Calculated properties

Compound, Space group, System, Method, Average distance from each atom to its closest neighbor [angstrom], Height difference between the highest and lowest nuclei in the film [angstrom], min. internuclear distance [angstrom]
Li2BaSrSb2, P-3m1, "(11-20) surface, 9.7 Å film", DFT-HSE06, 2.948, 7.544, 2.709
LaAgZn2, Pnma, "(100) surface, 10.5 Å film", DFT-r2SCAN, 2.741, 9.781, 2.586